Calculations on monoclinic K2LaPu3O12 (C2/m) with r²SCAN+U yield a principal component of the electric field gradient at the potassium site of 0.69 ×10²¹ V/m², a ηQ(K) of 0.82, a modulus of the potassium nuclear quadrupole coupling e²Qq/h of 1.00 MHz, a highest nuclear quadrupole resonance frequency of potassium of 0.556 MHz, a principal component of the electric field gradient at the lanthanum site of -16.8 ×10²¹ V/m² and a ηQ(La) of 0.26.